Q: What does DFT-r2SCAN give for Ta8Ti7SrC16 (P-1)?
A: The bulk modulus is 272 GPa.

Task: estimate the r2SCAN+rVV10, against HSE06's band edges result for a Mn_Ge center in Ge4SeS3 (P-1).
Answer: defect's acceptor level, above the valence-band top 1.36 eV and defect's deepest level, from the nearer band edge 0.27 eV

Q: What does DFT-r2SCAN give for ZnMg3S4 (P-43m)?
A: The elongation of the equilibrium shape is 1, the flatness of the equilibrium shape is 1, the share of the equilibrium shape on its main form of face is 100 %, the mean surface energy of the equilibrium shape is 0.638 J/m², the formation energy of a 5 nm particle is -1.353 eV per atom and the sphericity of the equilibrium shape is 0.90.

Task: estimate the r2SCAN+rVV10 result for 1T-VS2 (P-3m1).
Answer: density 3.62 g/cm³, energy above competing phases 27 meV/atom, cohesive energy 4.72 eV/atom and states at Fermi level 0.15 per eV per atom

Q: What does HSE06, as a correction to r2SCAN give for a HfSi2O6(110) slab (C2/c) (remark: about 1.2 eV more on a face of like energy)?
A: The ionisation energy by HSE06 is 8.25 eV and the electron affinity by HSE06 is 0.81 eV.

Task: estimate the DFT-r2SCAN result for a Hf2CAs(10-10) slab (P6_3/mmc).
Answer: work function 4.2 eV

Q: What does DFT-r2SCAN give for Cs2SiB4O9 (C2)?
A: The volume is 14 Å³/atom.

Task: estimate the DFT-r2SCAN result for SrLa2Rh4Ge3 (P-4m2).
Answer: calculated band gap 0.0 eV